crystal, space group, theory, result
Li2BaP2O7, "C2/c, #15", r2SCAN, C11 92.6 GPa; C12 34.9 GPa; C13 43.4 GPa; C22 110 GPa; C23 41.3 GPa; C33 118 GPa
NdCo12B6, R-3m, r2SCAN, C11 370 GPa; C12 149 GPa; C13 123 GPa; C33 395 GPa; C44 130 GPa; C14 -19.9 GPa
HfBe, Cmcm, r2SCAN, C11 170 GPa; C12 94.0 GPa; C13 88.4 GPa; C22 219 GPa; C23 68.0 GPa; C33 212 GPa
MnSnF4, "C2/c, #15", r2SCAN+U, C11 126 GPa; C12 48.5 GPa; C13 60.1 GPa; C22 85.6 GPa; C23 44.7 GPa; C33 94.4 GPa
Sr3Pd4Si2, C2/m, r2SCAN, C44 29.3 GPa; C55 17.7 GPa; C66 20.0 GPa; C15 -7.7 GPa; C25 6.2 GPa; C35 4.5 GPa
Ca3SnSi2O9, "P21/c, #14", r2SCAN, C46 -1.1 GPa
ScIrPtGa, Pmmm, r2SCAN, C11 280 GPa; C12 144 GPa; C13 144 GPa; C22 265 GPa; C23 164 GPa; C33 268 GPa
rosiaite-type lead metaantimonate, -, r2SCAN, C11 239 GPa; C12 117 GPa; C13 60.7 GPa; C33 107 GPa; C44 40.2 GPa; C15 14.6 GPa
Sr2Sn2Bi, "P4/mbm, #127", r2SCAN+rVV10, C11 59.6 GPa; C12 46.5 GPa; C13 20.2 GPa; C33 75.9 GPa; C44 24.3 GPa; C66 24.4 GPa
C13H10N2O4, P-1, r2SCAN+rVV10, C44 8.5 GPa; C55 5.1 GPa; C66 3.3 GPa; C14 1.2 GPa; C15 1.3 GPa; C16 0.7 GPa
C11H14Ag2I3NS2, "P-1, #2", r2SCAN+rVV10, C24 -2.4 GPa; C25 2.6 GPa; C26 -0.7 GPa; C34 1.1 GPa; C35 1.5 GPa; C36 -2.1 GPa
bayerite ATH, -, r2SCAN+rVV10, C46 -9.6 GPa
LaCuO3, "Pbcm, #57", r2SCAN, C11 160 GPa; C12 88.1 GPa; C13 92.4 GPa; C22 202 GPa; C23 79.9 GPa; C33 295 GPa
Ca3Au2In4, "C2/m, #12", r2SCAN, C44 31.5 GPa; C55 30.4 GPa; C66 29.8 GPa; C15 -8.9 GPa; C25 -8.7 GPa; C35 -15.7 GPa
C12H14BrCuN2, "P-1, #2", r2SCAN+rVV10, C11 16.6 GPa; C12 9.3 GPa; C13 13.3 GPa; C22 30.0 GPa; C23 12.0 GPa; C33 24.5 GPa
Ni5Ir4, "I4/mmm, #139", r2SCAN, C11 482 GPa; C12 160 GPa; C13 208 GPa; C33 369 GPa; C44 173 GPa; C66 100 GPa